First-principles data

Task: estimate the LDA result for C4F6 (R-3m) (P = 6 GPa) (remark: doubtful).
Answer: conduction-band effective mass 2.53 mₑ

Task: estimate the vdW-DF2 result for MoTa2TiO6 (R3) (remark: doubtful: it includes the strain energy of another functional's geometry).
Answer: heat of formation -2.52 eV atom⁻¹

Task: estimate the RPA@r²SCAN result for ZrTaHf (P3m1) (remark: doubtful: it includes the strain energy of another functional's geometry).
Answer: heat of formation 0.15 eV atom⁻¹

Task: estimate the r²SCAN+D3(BJ) result for Er2CCl2 (P-3m1).
Answer: atomic volume 21.1 A^3/atom

Task: estimate the PET-OMat-S (machine-learned potential) result for CuPt5P (P4/mmm) (at the lattice parameters of Pt5AgP).
Answer: K0 166 GPa

Task: estimate the HSE06 result for yttrium monocarbide (P6_3/mmc).
Answer: DOS within ~0.2 eV of EF 0.743 states/eV per atom, Fermi velocity averaged over the Fermi surface 3.434 10⁵ m/s and energy relative to the Cmcm phase 403.4 meV atom⁻¹

Q: What does r2SCAN give for FeHf2Si (I-4m2)?
A: The DOS within ~0.2 eV of EF is 0.733 states/eV per atom.

Task: estimate the PBEsol result for PtPdCo6Ti8 (P2/m) (remark: doubtful).
Answer: atomic volume 13.4 A^3/atom